{"formula": "individual Cs atom on a free-standing 1H-WSe2 monolayer in which O occupies one Se site of the upper Se plane", "case": "at the transition state for crossing the sheet", "xc": "r2SCAN+rVV10", "shortest Cs-Se distance [Å]": 2.84, "deformation energy of the sheet [eV]": 7.85}